Calculated properties

1. Sn$_7$Rh$_3$ [Im$\bar{3}$m]: r2SCAN+D3(BJ)-ATM average DOS within approximately ±0.4 eV of the Fermi level 0.344 states/eV per atom
2. Ga$_2$AlNi$_6$Y$_6$ [Immm]: PET-OMat-S (machine-learned potential) ΔE$_f$ -0.57 eV atom⁻¹
3. MgCs$_2$Cl$_4$ [I4/mmm]: DFT-r2SCAN ΔE$_f$ -2.26 eV atom⁻¹
4. VIrCuGa [F-43m], (110) surface, 10.5 Å film: DFT-PBEsol surface energy γ 1.95 J/m2
5. Ga$_6$RuSr$_2$ [P$\bar{3}$]: vdW-DF2 average DOS within approximately ±0.4 eV of the Fermi level 0.471 states/eV per atom
6. Ca2Ni4PAs3 [P-4m2], Se substituting for P, 1 in 4: DFT-PBEsol ΔE$_{sub}$ 0.32 eV
7. IrZrScMg [F$\bar{4}$3m]: DFT-PBEsol aggregate compressional wave velocity V$_P$ 4.849 km/s, polycrystalline shear wave velocity 2.416 km/s, elastic-constant Debye temperature T$_D$ 306.0 K
8. BaPd2GeAs [I4/mmm], (100) surface, 8.8 Å film: r2SCAN+rVV10 calculated energy band gap 0.00 eV
9. ZnCu$_5$O$_8$ [F$\bar{4}$3m]: r2SCAN+D4 average DOS within approximately ±0.4 eV of the Fermi level 0.349 states/eV per atom, electron spin polarization in an energy window around E$_F$ 56.54 %, largest atomic spin magnetic moment 0.949 μB
10. Ra2Sn [Fm-3m], (111) surface, 14.7 Å film: DFT-PBEsol surface energy γ 0.30 J/m2
11. Hf2Ta2WC5 [R-3m], Cr substituting for W, 1 in 4: DFT-PBEsol average DOS within approximately ±0.4 eV of the Fermi level 0.310 states/eV per atom, electron spin polarization in an energy window around E$_F$ 11.90 %, total magnetic moment per cell 1.868 μB, largest atomic spin magnetic moment 1.832 μB
12. RhTa(001) [Pmma], 9.6 Å slab: DFT-r2SCAN surface energy γ 2.49 J/m2
13. InRh$_2$Y$_2$ [Immm]: WC (remark: doubtful: it includes the strain energy of another functional's geometry) ΔE$_f$ -0.78 eV atom⁻¹
14. NiIrTiSc(110) [F$\bar{4}$3m], 8.8 Å slab: DFT-HSE06 (remark: doubtful: it includes the strain energy of another functional's geometry) surface energy γ 1.52 J/m2
15. BeHgGeSe4 [I-4], Si substituting for Ge, 1 in 5: DFT-HSE06 calculated largest E$_g$ near the Fermi energy 1.822 eV, calculated gap between the highest occupied and lowest unoccupied levels 1.822 eV
16. Ag$_4$Pd$_5$Pt [P4/mmm]: DFT-PBEsol (remark: doubtful) average DOS within approximately ±0.2 eV of the Fermi level 0.810 states/eV per atom
17. FeMnYGe$_2$, film with its surfaces parallel to the (100) planes, ~8 Å thick, outermost Mn replaced by Re: DFT-PBEsol average DOS within approximately ±0.2 eV of the Fermi level 0.665 states/eV per atom, electron spin polarization in an energy window around E$_F$ -4.41 %, largest atomic spin magnetic moment 1.976 μB
18. Rh2In2Sn [P-3m1]: DFT (LDA) (remark: doubtful: it includes the strain energy of another functional's geometry) ΔE$_f$ -0.43 eV atom⁻¹
19. Ag12InSn3 [P4/mmm], neutral Ag vacancy (site 3 of 5), 32-atom cell, from the pure elements: vdW-DF (remark: doubtful: it includes the strain energy of another functional's geometry) ΔE$_f$ 0.17 eV
20. Bi$_2$Si$_3$O$_9$ [P6$_3$/m], Se-for-Bi substitution (Se$_{\mathrm{Bi}}$), 1 in every 4 substituted: vdW-DF-C09 total magnetic moment per cell 1 μB, largest atomic spin magnetic moment 0.570 μB
21. Hf2TaS3Se3 [P3m1]: HISS average DOS within approximately ±0.4 eV of the Fermi level 0.205 states/eV per atom
22. VTi$_2$Hf$_2$Se$_{10}$, As-for-Se substitution (As$_{\mathrm{Se}}$) (next to 1 Hf and 2 Ti) in a sheet, 10% As substitution: DFT-r2SCAN average DOS within approximately ±0.4 eV of the Fermi level 0.315 states/eV per atom, electron spin polarization in an energy window around E$_F$ 37.80 %, total magnetic moment per cell 1.001 μB, largest atomic spin magnetic moment 1.296 μB
23. Sn$_2$CaRb$_2$Se$_4$(010) [C2/m], 8.3 Å slab: DFT-r2SCAN EA 2.92 eV
24. HfTi3P2 [I4mm], (100) surface, 5.4 Å film: r2SCAN+SOC (remark: doubtful: it includes the strain energy of another functional's geometry) surface energy γ 2.09 J/m2